formula & space group & case & theory & work function Φ [eV] \\
\hline
SrAgBi & P4/nmm & (0 0 1) slab, 15.0 Å film & r²SCAN+D3(BJ) & 2.4 \\